1. Zr₃PtSe₈, two-dimensional structure: PET-MAD-S 1.6 (machine-learned potential) (remark: doubtful: the cell and its end members may not have kept one structure) mixing energy relative to isostructural PtSe₂ and ZrSe₂ sheets 101.7 meV per atom
2. ZrPtSe4, sheet: PET-MAD-S 1.6 (machine-learned potential) (remark: doubtful: the cell and its end members may not have kept one structure) mixing energy relative to isostructural PtSe₂ and ZrSe₂ sheets 96.31 meV per atom